Calculated properties

## Ag3GaIn8 in P422, No. 89
DFT (PBEsol) results
density: 8.24 g/cm³
energy above competing phases: 15 meV/atom
states at Fermi level: 0.41 per eV per atom

## Au3La3Sb4 in I-43d, No. 220
r2SCAN+rVV10 results
bulk modulus: 82 GPa